Calculated properties

At the optB86b-vdW level, lanthanum palladium phosphide (LaPd$_2$P$_2$) (No. 139) shows a net magnetization of 0.0 Bohr magnetons per atom.